the gas-phase process WOCl4·THF + e⁻ → WOCl4⁻ + THF⁺ + e⁻ (thf: tetrahydrofuran) was studied in ωB97M-V//ωB97X-D3(BJ) (remark: not checked against measurements), where its thermochemical onset at 0 K equals 6.30 eV.